At the r2SCAN+rVV10 level, orthorhombic Ag₂SnTe₃ [Imm2, #44] shows an electrons per atom (filled shells, Ag 4d) of 9.9, a band centre from the Fermi level (filled shells, Ag 4d) of -4.22 eV, an electrons per atom (filled shells, Sn 5s) of 1.4, a band centre from the Fermi level (filled shells, Sn 5s) of -8.34 eV, an electrons per atom (filled shells, Sn 5p) of 2.2 and an electrons per atom (filled shells, Te 5s) of 1.8.
According to r2SCAN meta-GGA, Ni6AlAs [P4/mmm] has an electrons per atom (filled shells, As 4p) of 3.7 and a band centre from the Fermi level (filled shells, As 4p) of -5.86 eV.
At the r2SCAN meta-GGA level, orthorhombic TiRhIrPt [Pmmm, #47] shows an electrons per atom (filled shells, Ti 3d) of 2.8, a band centre from the Fermi level (filled shells, Ti 3d) of -2.72 eV, an electrons per atom (filled shells, Rh 4d) of 8.2, a band centre from the Fermi level (filled shells, Rh 4d) of -2.99 eV, an electrons per atom (filled shells, Ir 5d) of 7.9 and a band centre from the Fermi level (filled shells, Ir 5d) of -3.17 eV.
According to r2SCAN+rVV10, tetragonal La₅PtSe₄ [I4/mmm, #139] has an electrons per atom (filled shells, Se 4p) of 4.4 and a band centre from the Fermi level (filled shells, Se 4p) of -4.36 eV.
At the r2SCAN meta-GGA level, tetragonal Y₂ScRh₄Ge₃ [P-4m2, #115] shows an electrons per atom (filled shells, Y 4d) of 1.9, a band centre from the Fermi level (filled shells, Y 4d) of -2.55 eV, an electrons per atom (filled shells, Sc 3d) of 1.8, a band centre from the Fermi level (filled shells, Sc 3d) of -2.36 eV, an electrons per atom (filled shells, Rh 4d) of 8.4 and a band centre from the Fermi level (filled shells, Rh 4d) of -2.80 eV.
At the r2SCAN meta-GGA level, hexagonal PdNb₄S₈ [P6₃/mmc, #194] shows an electrons per atom (filled shells, Pd 4d) of 8.9, a band centre from the Fermi level (filled shells, Pd 4d) of -3.36 eV, an electrons per atom (filled shells, Nb 4d) of 4.1, an electrons per atom (filled shells, S 3p) of 4.4 and a band centre from the Fermi level (filled shells, S 3p) of -3.76 eV.
At the r2SCAN+U level, inverse spinel NiGa₂O₄ [P4₁22, #91] shows an electrons per atom (filled shells, O 2p) of 5.0 and a band centre from the valence band top (filled shells, O 2p) of -3.18 eV.
According to r2SCAN meta-GGA, tetragonal ZrRhPdAl [I-4m2, #119] has an electrons per atom (filled shells, Zr 4d) of 3.0, a band centre from the Fermi level (filled shells, Zr 4d) of -3.12 eV, an electrons per atom (filled shells, Rh 4d) of 8.3, a band centre from the Fermi level (filled shells, Rh 4d) of -3.01 eV, an electrons per atom (filled shells, Pd 4d) of 9.2 and a band centre from the Fermi level (filled shells, Pd 4d) of -4.16 eV.
At the r2SCAN meta-GGA level, monoclinic Y₇PS₅ [C2/m, #12] shows an electrons per atom (filled shells, Y 4d) of 2.2, an electrons per atom (filled shells, P 3p) of 3.9, a band centre from the Fermi level (filled shells, P 3p) of -3.41 eV, an electrons per atom (filled shells, S 3p) of 4.6 and a band centre from the Fermi level (filled shells, S 3p) of -5.45 eV.
According to r2SCAN meta-GGA, monoclinic Sc₃Ti₂NbN₆ [C2/m, #12] has an electrons per atom (filled shells, Sc 3d) of 1.5, a band centre from the Fermi level (filled shells, Sc 3d) of -4.20 eV, an electrons per atom (filled shells, Ti 3d) of 2.4, a band centre from the Fermi level (filled shells, Ti 3d) of -3.89 eV, an electrons per atom (filled shells, Nb 4d) of 3.3 and a band centre from the Fermi level (filled shells, Nb 4d) of -4.32 eV.
At the r2SCAN meta-GGA level, tetragonal ZrAsP [P4/nmm, #129] shows an electrons per atom (filled shells, P 3p) of 3.4 and a band centre from the Fermi level (filled shells, P 3p) of -4.39 eV.
According to r2SCAN meta-GGA, rhombohedral La₄Zn₃Al [R-3m, #166] has an electrons per atom (filled shells, Al 3p) of 2.1 and a band centre from the Fermi level (filled shells, Al 3p) of -1.33 eV.
According to r2SCAN+rVV10, triclinic YbPSe₄ [P-1, #2] has an electrons per atom (filled shells, Yb 5d) of 1.8, an electrons per atom (filled shells, Yb 4f) of 13.4, a band centre from the Fermi level (filled shells, Yb 4f) of -1.37 eV, an electrons per atom (filled shells, P 3p) of 2.9, an electrons per atom (filled shells, Se 4p) of 4.4 and a band centre from the Fermi level (filled shells, Se 4p) of -2.31 eV.
At the r2SCAN meta-GGA level, monoclinic K₃Sr₂BiO₆ [C2/m, #12] shows an electrons per atom (filled shells, K 3p) of 6.0, a band centre from the valence band top (filled shells, K 3p) of -12.17 eV, an electrons per atom (filled shells, Bi 6s) of 1.1, a band centre from the valence band top (filled shells, Bi 6s) of -7.86 eV, an electrons per atom (filled shells, Bi 6p) of 1.2 and a band centre from the valence band top (filled shells, Bi 6p) of -2.90 eV.
At the r2SCAN meta-GGA level, orthorhombic Rb₃Ca₂H₄F₃ [Immm, #71] shows an electrons per atom (filled shells, Rb 4p) of 6.0, a band centre from the valence band top (filled shells, Rb 4p) of -10.06 eV, an electrons per atom (filled shells, H 1s) of 1.6, a band centre from the valence band top (filled shells, H 1s) of -0.52 eV, an electrons per atom (filled shells, F 2p) of 5.8 and a band centre from the valence band top (filled shells, F 2p) of -3.91 eV.
At the r2SCAN+U level, Li4PbNiO6 [C2] shows an electrons per atom (filled shells, O 2p) of 5.0 and a band centre from the valence band top (filled shells, O 2p) of -1.96 eV.
At the r2SCAN meta-GGA level, tetragonal Hf₂Cu₂Al [P4/mbm, #127] shows an electrons per atom (filled shells, Hf 5d) of 3.1, a band centre from the Fermi level (filled shells, Hf 5d) of -2.32 eV, an electrons per atom (filled shells, Cu 3d) of 9.6, a band centre from the Fermi level (filled shells, Cu 3d) of -3.91 eV, an electrons per atom (filled shells, Al 3p) of 2.7 and a band centre from the Fermi level (filled shells, Al 3p) of -2.82 eV.
At the r2SCAN meta-GGA level, CsSb2F7 [C2/c] shows an electrons per atom (filled shells, F 2p) of 5.6 and a band centre from the valence band top (filled shells, F 2p) of -3.17 eV.
At the r2SCAN meta-GGA level, hexagonal ZrOsAs [P-62m, #189] shows an electrons per atom (filled shells, As 4p) of 3.6 and a band centre from the Fermi level (filled shells, As 4p) of -5.29 eV.
At the r2SCAN meta-GGA level, hexagonal Cr₄SnGeC₂ [P-6m2, #187] shows an electrons per atom (filled shells, Ge 4s) of 1.5, a band centre from the Fermi level (filled shells, Ge 4s) of -8.87 eV, an electrons per atom (filled shells, Ge 4p) of 2.8, a band centre from the Fermi level (filled shells, Ge 4p) of -3.47 eV, an electrons per atom (filled shells, C 2p) of 3.4 and a band centre from the Fermi level (filled shells, C 2p) of -4.50 eV.
At the r2SCAN meta-GGA level, monoclinic Rb₂TiSi₆O₁₅ [Cc, #9] shows an electrons per atom (filled shells, Rb 4p) of 6.0, a band centre from the valence band top (filled shells, Rb 4p) of -8.48 eV, an electrons per atom (filled shells, Ti 3d) of 1.9, a band centre from the valence band top (filled shells, Ti 3d) of -3.02 eV, an electrons per atom (filled shells, Si 3p) of 0.9 and a band centre from the valence band top (filled shells, Si 3p) of -4.73 eV.
According to r2SCAN+rVV10, rhombohedral CaUAs₂ [R-3m, #166] has an electrons per atom (filled shells, U 6d) of 2.5, an electrons per atom (filled shells, U 5f) of 2.9, a band centre from the valence band top (filled shells, U 5f) of -0.72 eV, an electrons per atom (filled shells, As 4s) of 1.5, a band centre from the valence band top (filled shells, As 4s) of -10.15 eV and an electrons per atom (filled shells, As 4p) of 4.0.
At the r2SCAN meta-GGA level, monoclinic Sr₂Ir(OH)₈ [P2₁/c, #14] shows an electrons per atom (filled shells, Ir 5d) of 6.7, a band centre from the valence band top (filled shells, Ir 5d) of -3.00 eV, an electrons per atom (filled shells, O 2p) of 5.1, a band centre from the valence band top (filled shells, O 2p) of -4.11 eV, an electrons per atom (filled shells, H 1s) of 0.3 and a band centre from the valence band top (filled shells, H 1s) of -6.91 eV.
According to r2SCAN+rVV10, triclinic C₂₆H₂₀N₂O₂S₄ [P-1, #2] has an electrons per atom (filled shells, N 2p) of 3.1, a band centre from the valence band top (filled shells, N 2p) of -6.70 eV, an electrons per atom (filled shells, S 3p) of 4.0 and a band centre from the valence band top (filled shells, S 3p) of -3.18 eV.
At the r2SCAN meta-GGA level, tetragonal CrCuAl₂ [P4/mmm, #123] shows an electrons per atom (filled shells, Cr 3d) of 5.3, a band centre from the Fermi level (filled shells, Cr 3d) of -2.19 eV, an electrons per atom (filled shells, Cu 3d) of 9.7, a band centre from the Fermi level (filled shells, Cu 3d) of -3.94 eV, an electrons per atom (filled shells, Al 3p) of 2.4 and a band centre from the Fermi level (filled shells, Al 3p) of -4.12 eV.
According to r2SCAN meta-GGA, Nb4GeC2Sb [P-6m2] has an electrons per atom (filled shells, Nb 4d) of 4.2, a band centre from the Fermi level (filled shells, Nb 4d) of -3.39 eV, an electrons per atom (filled shells, Ge 4s) of 1.4, a band centre from the Fermi level (filled shells, Ge 4s) of -8.96 eV, an electrons per atom (filled shells, Ge 4p) of 2.8 and a band centre from the Fermi level (filled shells, Ge 4p) of -3.06 eV.
At the r2SCAN meta-GGA level, Hf4Ni2SbP [Pm] shows an electrons per atom (filled shells, Sb 5p) of 3.7, a band centre from the Fermi level (filled shells, Sb 5p) of -4.10 eV, an electrons per atom (filled shells, P 3p) of 3.8 and a band centre from the Fermi level (filled shells, P 3p) of -4.62 eV.
At the r2SCAN+U level, Sr2FeAlO6 [P4/mmm] shows an electrons per atom (filled shells, Fe 3d) of 5.6, a band centre from the Fermi level (filled shells, Fe 3d) of -5.76 eV, an electrons per atom (filled shells, Al 3p) of 0.7, a band centre from the Fermi level (filled shells, Al 3p) of -3.83 eV, an electrons per atom (filled shells, O 2p) of 5.1 and a band centre from the Fermi level (filled shells, O 2p) of -2.31 eV.
At the r2SCAN meta-GGA level, monoclinic Ti₂Pd₃Sb [C2/m, #12] shows an electrons per atom (filled shells, Ti 3d) of 2.8, a band centre from the Fermi level (filled shells, Ti 3d) of -2.03 eV, an electrons per atom (filled shells, Pd 4d) of 9.3, a band centre from the Fermi level (filled shells, Pd 4d) of -3.74 eV, an electrons per atom (filled shells, Sb 5s) of 1.5 and a band centre from the Fermi level (filled shells, Sb 5s) of -10.59 eV.
At the r2SCAN+rVV10 level, triclinic C₁₇H₁₂BrFN₂O₂ [P-1, #2] shows an electrons per atom (filled shells, N 2p) of 3.3, a band centre from the valence band top (filled shells, N 2p) of -6.00 eV, an electrons per atom (filled shells, Br 4p) of 5.0, a band centre from the valence band top (filled shells, Br 4p) of -2.69 eV, an electrons per atom (filled shells, F 2p) of 5.2 and a band centre from the valence band top (filled shells, F 2p) of -6.26 eV.
At the r2SCAN meta-GGA level, orthorhombic Zr₂Rh₅Ge [Pbam, #55] shows an electrons per atom (filled shells, Ge 4p) of 2.8 and a band centre from the Fermi level (filled shells, Ge 4p) of -4.14 eV.
At the r2SCAN meta-GGA level, orthorhombic La₂Ni₃Ga [Fmmm, #69] shows an electrons per atom (filled shells, Ga 4s) of 1.2, a band centre from the Fermi level (filled shells, Ga 4s) of -6.56 eV, an electrons per atom (filled shells, Ga 4p) of 2.2 and a band centre from the Fermi level (filled shells, Ga 4p) of -2.32 eV.